formula	space group	functional	result
C26H20MnN10O4S2	P-1	r²SCAN+rVV10	mean local plus induced spin moment per Mn atom 5 μ_B
CuGe2O7Sr2	P-421m, No. 113	DFT-r2SCAN	mean local plus induced spin moment per Cu atom 1 μ_B
Al2CuFeRh2Ti2	P-4m2, No. 115	DFT-r2SCAN	mean local plus induced spin moment per Fe atom 0.96 μ_B
cubic Laves phase EuPd2	-	r²SCAN+U	mean local plus induced spin moment per Eu atom 7.08 μ_B